DFT results

According to r²SCAN+rVV10 with HSE06 band edges, a PbS(100) (Fm-3m)/CrN(100) (Fm-3m) junction has a VBO (PbS relative to CrN) of -0.0226 eV and a CBO (PbS relative to CrN) of -1.20 eV.
At the r²SCAN+rVV10 with HSE06 band edges level, P42/mnm SnO2(100) on I4mm Pb2ZrTiO6(100) [perovskite (110)] shows a VBO (SnO2 relative to Pb2ZrTiO6) of -0.887 eV.
At the r²SCAN+rVV10 with HSE06 band edges level, Fm-3m NaF(100) on F-43m BP(110), fit 2 shows a VBO (NaF relative to BP) of -2.48 eV and a CBO (NaF relative to BP) of 4.40 eV.
According to r²SCAN+rVV10 with HSE06 band edges, an InN(11-20) (P63mc)/InGaN2(100) (Pmc21) [wurtzite (11-20)] junction has a VBO (InN relative to InGaN2) of 0.0675 eV and a CBO (InN relative to InGaN2) of -0.842 eV.
According to r²SCAN+rVV10 with HSE06 band edges, a NaI(100) (Fm-3m)/Li2CN2(213) (I4/mmm) junction, fit 2 has a VBO (NaI relative to Li2CN2) of -0.0573 eV and a CBO (NaI relative to Li2CN2) of -0.507 eV.
According to r²SCAN+rVV10 with HSE06 band edges, P41212 SiO2(001) on F-43m AlP(100), fit 2 has a VBO (SiO2 relative to AlP) of -2.69 eV and a CBO (SiO2 relative to AlP) of 2.60 eV.
According to r²SCAN+rVV10 with HSE06 band edges, a Ca3Ti2O7(100) (Cmc21)/InGaP2(001) (P-4m2) [zincblende (100)] junction has a VBO (Ca3Ti2O7 relative to InGaP2) of -2.68 eV and a CBO (Ca3Ti2O7 relative to InGaP2) of -0.426 eV.
According to r²SCAN+rVV10 with HSE06 band edges, a BN(0001) (P63/mmc)/TmOI(001) (P4/nmm) junction (remark: 4f levels left out) has a VBO (BN relative to TmOI) of -0.0136 eV and a CBO (BN relative to TmOI) of 1.49 eV.
At the r²SCAN+rVV10 with HSE06 band edges level, P-6m2 InSe(0001) on P6322 BaAl2O4(0001) shows a VBO (InSe relative to BaAl2O4) of 1.14 eV and a CBO (InSe relative to BaAl2O4) of -3.40 eV.
According to r²SCAN+rVV10 with HSE06 band edges, P63mc AlN(0001)B on P63/mmc MoS2(0001), fit 2 has a VBO (AlN relative to MoS2) of -0.926 eV and a CBO (AlN relative to MoS2) of 3.27 eV.
According to r²SCAN+rVV10 with HSE06 band edges, a RbCl(100) (Fm-3m)/CdTe(100) (F-43m) junction has a VBO (RbCl relative to CdTe) of -2.70 eV and a CBO (RbCl relative to CdTe) of 2.30 eV.
According to r²SCAN+rVV10 with HSE06 band edges, Fm-3m Na2S(111) on Fd-3m Si(111) has a VBO (Na2S relative to Si) of -2.39 eV and a CBO (Na2S relative to Si) of 0.0765 eV.
According to r²SCAN+rVV10 with HSE06 band edges, a Rb3AuO(100) (Pm-3m)/SnO(001) (P4/nmm) junction has a VBO (Rb3AuO relative to SnO) of -1.03 eV and a CBO (Rb3AuO relative to SnO) of -0.304 eV.
At the r²SCAN+rVV10 with HSE06 band edges level, F-43m InSb(100) on Fm-3m NaI(100) shows a VBO (InSb relative to NaI) of 2.61 eV and a CBO (InSb relative to NaI) of -1.77 eV.
According to r²SCAN+rVV10 with HSE06 band edges, a MgO(100) (Fm-3m)/ZrGeO4(112) (I41/a) junction, fit 2 has a VBO (MgO relative to ZrGeO4) of 0.988 eV and a CBO (MgO relative to ZrGeO4) of 1.86 eV.
According to r²SCAN+rVV10 with HSE06 band edges, Fm-3m RbBr(100) on I4/mmm Ba2ZrS4(001), fit 2 has a VBO (RbBr relative to Ba2ZrS4) of -2.18 eV and a CBO (RbBr relative to Ba2ZrS4) of 1.82 eV.